DFT results

Compound  Case  lab value  Theory  E_vac − E_VBM [eV]
fluorite calcium fluoride(311) surface  9.7 Å thick  CaF2 (Fm-3m): ionisation energy 11.96 eV (printed as work function, Fermi energy plus half the gap)  LDA  7.7